First-principles data

[PET-OMat-S (machine-learned potential)] tetragonal HfRuPtSi2 (I-4m2): lowest optical phonon frequency at Γ (imaginary shown as negative) = 66.73 cm-1
[Tersoff (force field)] tetragonal ordered Ge0.25Si0.75 (P-4m2): lowest optical phonon frequency at Γ (imaginary shown as negative) = 208.8 cm-1
[MEAM (force field)] orthorhombic MnFe4Co3 (Cmm2): lowest optical phonon frequency at Γ (imaginary shown as negative) = 32.03 cm-1
[PET-MAD-S 1.6 (machine-learned potential)] orthorhombic Ga2S2Se (Imm2), biaxially strained by -1.2% in the (100) plane: lowest optical phonon frequency at Γ (imaginary shown as negative) = 57.48 cm-1
[DFT (LDA)] scandium(III) telluride, sheet, uniaxial Δa/a_0 = +2%, with a the shortest lattice vector: lowest optical phonon frequency at Γ (imaginary shown as negative) = 49.35 cm-1
[PBE+D3(BJ)] YLuCl6 (C2), -0.5% uniaxial strain along [100]: lowest optical phonon frequency at Γ (imaginary shown as negative) = 49.09 cm-1
[MACE-MPA-0+D3(BJ) (machine-learned potential)] monoclinic Sc2SnSiO7 (Cm): lowest optical phonon frequency at Γ (imaginary shown as negative) = 69.68 cm-1
[PET-OMat-S (machine-learned potential)] Cd6S3Se2Te (P2/m): lowest optical phonon frequency at Γ (imaginary shown as negative) = -130.8 cm-1